According to PBEsol, Cd2KLi2RbTe4 [C222] has a K0 of 21 GPa.
At the SOGGA level, Cs2H6Pd [Fm-3m] shows an electron effective mass m* of 1.04 m_e.